Computed values

With r2SCAN meta-GGA, we obtain for cubic InPt4Gd (No. 216) a formation energy of -0.9 eV per atom.